{"compound": "tetragonal Y₂PtAl", "space_group": "P4/mmm, No. 123", "system": "(110)-oriented surface, slab thickness = 12.5 Å", "method": "LDA (VWN)", "calculated band gap E_g [eV]": 0.00}
{"compound": "hexagonal YPtSn", "space_group": "P6̄2m, No. 189", "method": "PBEsol", "V/N [Å³/atom]": 21.1}
{"compound": "monoclinic Sr₄Zn₂Sb₃P", "space_group": "Cm, No. 8", "method": "MACE-MPA-0 (machine-learned potential)", "formation energy [eV atom⁻¹]": -0.84}
{"compound": "chalcopyrite magnesium silicon diphosphide", "system": "In incorporated on the Mg sublattice (In_Mg), sublattice concentration 1/10", "method": "r2SCAN+D3(BJ)-ATM", "substitution energy E_sub [eV]": 1.89}
{"compound": "In3Ga2P5", "space_group": "Cm", "system": "Al substituting for In (site 1 of 3), 1 in 9", "method": "PBEsol", "substitution energy E_sub [eV]": -0.77}
{"compound": "copper(II) aluminate spinel", "system": "Be incorporated on the Cu sublattice (Be_Cu), sublattice concentration 1/4", "method": "PBEsol", "D(E) averaged from about 0.4 eV below to about 0.4 eV above E_F [states/eV per atom]": 0.363, "spin polarization ratio near the Fermi energy [%]": -75.22, "total spin moment per cell [Bohr magnetons]": 3, "highest spin magnetic moment among all atomic sites [Bohr magnetons]": 0.656}
{"compound": "monoclinic CsCdInP₂", "space_group": "C2/m, No. 12", "system": "(100)-oriented surface, slab thickness = 6.8 Å", "method": "r2SCAN+SOC", "CBM depth below vacuum [eV]": 2.35}
{"compound": "rhombohedral Ge₂Bi₂Te₅", "space_group": "R3m, No. 160", "system": "Sb incorporated on the Ge sublattice (Sb_Ge) (site 2 of 2), sublattice concentration 1/8", "method": "optB86b-vdW", "remark": "doubtful: it includes the strain energy of another functional's geometry", "substitution energy E_sub [eV]": 0.39}
{"compound": "orthorhombic Pt₄NiGa", "space_group": "Cmmm, No. 65", "method": "PBEsol+SOC", "total magnetic moment per atom [μB/atom]": 0.06}
{"compound": "trigonal LiBaInCl₆", "space_group": "P312, No. 149", "system": "(112̄0)-oriented surface, slab thickness = 6.6 Å", "method": "r2SCAN+SOC", "CBM depth below vacuum [eV]": 3.84}
{"compound": "Mn₂Co₄Ga₂C", "system": "slab model of the (101) surface, about 8 Å thick, orientation given in the ordered crystal's axes, with rhodium in place of the outermost cobalt", "method": "PBEsol", "WF [eV]": 4.79}
{"compound": "beta-sodium metagallate", "system": "(010)-oriented surface, slab thickness = 3.6 Å", "method": "HSE06", "calculated lowest direct band-gap energy E_dir [eV]": 3.777}